{"formula": "Ca7TiN6", "sg": "Ibam", "case": "neutral vacancy on the nitrogen sublattice", "xc": "r2SCAN meta-GGA", "ΔM_tot per vacancy [Bohr magnetons]": 0.00}
{"formula": "Rb2AgAu3I8", "sg": "C2/c", "case": "neutral vacancy on the iodine sublattice", "xc": "r2SCAN+rVV10", "ΔM_tot per vacancy [Bohr magnetons]": 1}
{"formula": "Fe3Ir13", "sg": "Amm2", "case": "neutral vacancy on the iron sublattice", "xc": "r2SCAN meta-GGA", "ΔM_tot per vacancy [Bohr magnetons]": 3.69}
{"formula": "La3Rh2B2N3", "sg": "I4/mmm", "case": "neutral vacancy on the nitrogen sublattice", "xc": "r2SCAN meta-GGA", "ΔM_tot per vacancy [Bohr magnetons]": 0.95}
{"formula": "Cu2ZnGeTe2S2", "sg": "C2", "case": "neutral vacancy on the sulfur sublattice", "xc": "r2SCAN meta-GGA", "ΔM_tot per vacancy [Bohr magnetons]": 0.00}
{"formula": "AgZn2GaSe4", "sg": "I-42m", "case": "neutral vacancy on the selenium sublattice", "xc": "r2SCAN meta-GGA", "ΔM_tot per vacancy [Bohr magnetons]": 0.00}
{"formula": "AgIn3As2Te2", "sg": "P-4m2", "case": "neutral vacancy on the silver sublattice", "xc": "r2SCAN+rVV10", "ΔM_tot per vacancy [Bohr magnetons]": 0.00}
{"formula": "ordered Hg0.25Zn0.75O", "sg": "Pmn21", "case": "neutral vacancy on the oxygen sublattice", "xc": "r2SCAN meta-GGA", "ΔM_tot per vacancy [Bohr magnetons]": 0.00}
{"formula": "Mg2CdSe3", "sg": "Cmc21", "case": "neutral Se vacancy", "xc": "r2SCAN+rVV10", "ΔM_tot per vacancy [Bohr magnetons]": 0.00}
{"formula": "LiCuTa2O6", "sg": "R3", "case": "neutral vacancy on the oxygen sublattice", "xc": "r2SCAN meta-GGA", "ΔM_tot per vacancy [Bohr magnetons]": 0.00}
{"formula": "TiMoIr6", "sg": "Fm-3m", "case": "neutral Ti vacancy", "xc": "r2SCAN meta-GGA", "ΔM_tot per vacancy [Bohr magnetons]": 0.00}
{"formula": "ZnNi2WO6", "sg": "R3", "case": "neutral O vacancy", "xc": "r2SCAN meta-GGA", "ΔM_tot per vacancy [Bohr magnetons]": 0.00}
{"formula": "ScRhSi2", "sg": "Pnma", "case": "neutral vacancy on the rhodium sublattice", "xc": "r2SCAN meta-GGA", "ΔM_tot per vacancy [Bohr magnetons]": 0.00}
{"formula": "NiGeO3", "sg": "R-3", "case": "neutral vacancy on the germanium sublattice", "xc": "r2SCAN meta-GGA", "ΔM_tot per vacancy [Bohr magnetons]": 4}
{"formula": "ordered Cd0.25Zn0.75Se", "sg": "P-43m", "case": "neutral vacancy on the selenium sublattice", "xc": "r2SCAN meta-GGA", "ΔM_tot per vacancy [Bohr magnetons]": 0.00}
{"formula": "Ti3InN", "sg": "Pm-3m", "case": "neutral N vacancy", "xc": "r2SCAN meta-GGA", "ΔM_tot per vacancy [Bohr magnetons]": 2}